Computed values

| Crystal | Space group | Method | Result | expt. |
|---|---|---|---|---|
| NaHg2O2I | P6222 | r2SCAN+rVV10 | shear modulus 12 GPa; Young's modulus 34 GPa | - |
| BaZrTeO6 | P312, no. 149 | r2SCAN | formation energy of a surface O vacancy 2.52 eV | - |
| Li5GeP3 | C2/c, no. 15 | r2SCAN | density ρ 2.23 g/cm³; energy relative to the most stable decomposition products 64 meV atom⁻¹; cohesive energy of the solid 3.04 eV/atom; D(EF) 0.09 per eV per atom | Li5GeP3 (CaF2 type, Fm-3m): density 2.18 g/cm³ (X-ray density) |
| TiTaSi | Fddd | r2SCAN | average energy of a set of vacancies 3.04 eV | - |
| half-Heusler ScPtSb(110) surface | - | r2SCAN | E_vac − EF 3.91 eV | - |
| K3La(PO4)2 | P2_1/m, no. 11 | r2SCAN+rVV10 | shear modulus 28 GPa; Young's modulus 73 GPa | - |
| W5SiB18 | P3m1 | r2SCAN | K0 275 GPa | - |
| scheelite-type YAsO4 | I41/a | HSE06 | calculated Eg (direct) 6.22 eV; density ρ 5.42 g/cm³; energy relative to the most stable decomposition products 20 meV atom⁻¹ | YAsO4 (chernovite, I41/amd): density 4.87 g/cm³ |